Computed values

Calculations on La2FeGa6 [Fm-3m] with DFT (PBEsol) yield a mean atomic volume of 19 Å^3/atom.
With DFT (PBEsol), we obtain for a HfOs3B(310) slab [#221] a work function Φ of 4.8 eV.
Calculations on Sn5C [#10] with r2SCAN meta-GGA yield a theoretical density of 5.22 g/cm³, an energy relative to competing phases of 80 meV per atom, an E_coh per atom of 3.91 eV per atom and a Fermi-level density of states of 0.07 per eV per atom.
With r²SCAN+rVV10, we obtain for CrTeI [#11] a bulk modulus of 24 GPa.
With r2SCAN meta-GGA, we obtain for Ba2La2NbAs5 [#139] a total magnetic moment per atom of 0.0 μB per atom.
Calculations on SrSc2IrO6 [#14] with r2SCAN meta-GGA yield a total magnetic moment per atom of 0.0 μB per atom.
With UppASD on a fit to orders in HSE06, we obtain for low-temperature tetragonal La2NiO4 a Néel temperature used in the spin-dynamics simulation of 349 K, a maximum magnon frequency ν_max (T = 300 K) of 23.1 THz and a linewidth of the highest-frequency magnons at room temperature of 3.9 THz.
With r2SCAN meta-GGA, we obtain for Sr5PtC2S2 [Cmcm] a total magnetic moment per atom of 0.0 μB per atom.
With DFT (PBEsol), we obtain for RuIrSn6 [P4/n] a formation enthalpy of -0.2 eV per atom.
Calculations on Cu2Ga2O5 [#2] with r2SCAN meta-GGA yield a largest site-resolved magnetic moment of 0.59 μB, a magnetization of 0.00 T and an energy of the lowest non-ferromagnetic order relative to the ferromagnetic state of -58 meV per magnetic atom.
With r²SCAN+rVV10, we obtain for a (301)-oriented surface of arsenic(V) chloride (AsCl5) [#129] an ionization potential (IP) of 6.9 eV.
Calculations on Mn2Nb9S6 [#189] (double counting: fixed, bands: pbesol, kelvin: 600) with PBEsol+DMFT at 600 K with a fixed double counting, paramagnetic yield an energy gap from paramagnetic DMFT of 0.0 eV, a mass enhancement m*/m from DFT+DMFT of 1.21, a DMFT electronic specific heat coefficient per formula unit of 38.0 mJ/(mol K²), a long-time local moment from DMFT of 0.32 μB and a DMFT local moment μ_loc (instantaneous) of 1.97 μB.